DFT results

Crystal, Space group, Theory, "Electrons per atom (filled shells, Fe 3d)", "Band centre from the Fermi level (filled shells, Fe 3d) [eV]"
cubic intermetallic TiWMnFe, "F-43m, #216", DFT-r2SCAN, 6.8, -2.35